{"compound": "an O vacancy with added H near the interface of amorphous HfO2 on amorphous SiO2", "system": "2.7 Å into the amorphous HfO2 from interface 1", "method": "HISS", "remark": "one site in one model; shallow levels aren't counted; the passivant doesn't stay bonded at the defect; a nearby site is lower; a lower state of another sort isn't counted; includes a wider rearrangement of the stack", "equilibrium charge state for E_F = E_VBM of a-HfO₂ [e]": 3, "most stable charge state when E_F lies at the CBM of a-HfO₂ [e]": -1}